Simulation summary

GeSi5 (space group P3m1, #156), +2.25% biaxial strain in the (0001) plane by optB88-vdW → lowest zone-center optical phonon frequency (negative if imaginary) 87.36 cm⁻¹